K3Ta(O2)4 (potassium tetraperoxotantalate) in I-42m
functional: G0W0 with the Bethe-Salpeter equation (from r²SCAN)
remark: estimated for the indirect exciton, with the direct one at 4.46 eV
theoretical optical gap by G0W0 and the Bethe-Salpeter equation: 4.30 eV

MgGeAs2 (magnesium germanium arsenide) in I-42d
functional: G0W0 with the Wannier-Mott model (from r²SCAN)
remark: with the binding by the Wannier-Mott model
theoretical optical gap by G0W0 and the Bethe-Salpeter equation: 1.69 eV
energy of the lowest direct exciton by G0W0 and the Bethe-Salpeter equation: 1.69 eV

LuTaO4 (lutetium tantalate) in P2/c
functional: G0W0 with the Bethe-Salpeter equation (from r²SCAN)
remark: estimated for the indirect exciton, with the direct one at 5.65 eV
theoretical optical gap by G0W0 and the Bethe-Salpeter equation: 5.47 eV

CdSiAsP in Cc
functional: G0W0 with the Wannier-Mott model (from r²SCAN)
remark: with the binding by the Wannier-Mott model
theoretical optical gap by G0W0 and the Bethe-Salpeter equation: 1.90 eV
energy of the lowest direct exciton by G0W0 and the Bethe-Salpeter equation: 1.90 eV